First-principles data

When Al1 Cd1 Cu1 Te3 [No. 20] is calculated with an optimally tuned hybrid (PBE-based), the tuned SR EXX fraction is 34.0 % and the spread of the Wannier function used for tuning is 3.08 Å².
We ran an optimally tuned hybrid (PBE-based) on Mo1 O12 Sc6 [No. 148] and found that its tuned SR EXX fraction is 26.3 % and its spread of the Wannier function used for tuning is 1.11 Å².
We ran an optimally tuned hybrid (PBE-based) on CoNbO4 [C2/m] and found that its tuned SR EXX fraction is 6.1 % and its spread of the Wannier function used for tuning is 2.55 Å².
When Bi2 Cu1 K1 S4 [No. 36] is calculated with an optimally tuned hybrid (PBE-based), the tuned SR EXX fraction is 24.0 % and the spread of the Wannier function used for tuning is 2.23 Å².
We ran an optimally tuned hybrid (PBE-based) on Al1 B1 Cu2 S4 [No. 82] and found that its tuned SR EXX fraction is 24.1 % and its spread of the Wannier function used for tuning is 3.80 Å².
We ran an optimally tuned hybrid (PBE-based) on defect chalcopyrite CdIn2Te4 and found that its tuned SR EXX fraction is 30.2 % and its spread of the Wannier function used for tuning is 3.57 Å².
We ran an optimally tuned hybrid (PBE-based) on chalcopyrite AgGaTe2 and found that its tuned SR EXX fraction is 30.3 % and its spread of the Wannier function used for tuning is 3.18 Å².
We ran an optimally tuned hybrid (PBE-based) on sulvanite Cu3VS4 [P-43m] and found that its tuned SR EXX fraction is 21.2 % and its spread of the Wannier function used for tuning is 0.69 Å².
We ran an optimally tuned hybrid (PBE-based) on Cs2AgNbSe4 [Fddd] and found that its tuned SR EXX fraction is 29.8 % and its spread of the Wannier function used for tuning is 2.88 Å².
We ran an optimally tuned hybrid (PBE-based) on BiCuSe2 [Pnma] and found that its tuned SR EXX fraction is 24.1 % and its spread of the Wannier function used for tuning is 3.57 Å².
When As4 Be1 Cd1 Ge2 [No. 82] is calculated with an optimally tuned hybrid (PBE-based), the tuned SR EXX fraction is 24.2 % and the spread of the Wannier function used for tuning is 3.87 Å².
We ran an optimally tuned hybrid (PBE-based) on Cd1 Mg2 O6 W1 [No. 4] and found that its tuned SR EXX fraction is 23.6 % and its spread of the Wannier function used for tuning is 1.62 Å².
When P4 Si1 Sn1 Zn2 [No. 82] is calculated with an optimally tuned hybrid (PBE-based), the tuned SR EXX fraction is 22.9 % and the spread of the Wannier function used for tuning is 3.10 Å².
We ran an optimally tuned hybrid (PBE-based) on In2 K2 Te3 [No. 12] and found that its tuned SR EXX fraction is 35.7 % and its spread of the Wannier function used for tuning is 3.07 Å².
When eulytine (Bi4Si3O12) is calculated with an optimally tuned hybrid (PBE-based), the tuned SR EXX fraction is 27.6 % and the spread of the Wannier function used for tuning is 0.99 Å².
When c-BAs is calculated with an optimally tuned hybrid (PBE-based), the tuned SR EXX fraction is 23.9 % and the spread of the Wannier function used for tuning is 2.96 Å².
When Cu1 K1 Lu2 S4 [No. 63] is calculated with an optimally tuned hybrid (PBE-based), the tuned SR EXX fraction is 34.5 % and the spread of the Wannier function used for tuning is 2.16 Å².
We ran an optimally tuned hybrid (PBE-based) on PbSnS3 [Pnma] and found that its tuned SR EXX fraction is 20.7 % and its spread of the Wannier function used for tuning is 2.83 Å².
When Al1 Cl8 Nb1 [No. 63] is calculated with an optimally tuned hybrid (PBE-based), the tuned SR EXX fraction is 51.6 % and the spread of the Wannier function used for tuning is 1.31 Å².
When Ca1 O5 Sr4 [No. 12] is calculated with an optimally tuned hybrid (PBE-based), the tuned SR EXX fraction is 27.3 % and the spread of the Wannier function used for tuning is 1.29 Å².
When defect chalcopyrite CdGa2Te4 is calculated with an optimally tuned hybrid (PBE-based), the tuned SR EXX fraction is 29.6 % and the spread of the Wannier function used for tuning is 3.69 Å².
We ran an optimally tuned hybrid (PBE-based) on wurtzite-kesterite Cu2ZnSiS4 and found that its tuned SR EXX fraction is 25.4 % and its spread of the Wannier function used for tuning is 4.34 Å².
We ran an optimally tuned hybrid (PBE-based) on Cd1 In2 O6 Sn1 [No. 146] and found that its tuned SR EXX fraction is 22.5 % and its spread of the Wannier function used for tuning is 1.09 Å².
When HfSe3 [P21/m] is calculated with an optimally tuned hybrid (PBE-based), the tuned SR EXX fraction is 28.7 % and the spread of the Wannier function used for tuning is 2.66 Å².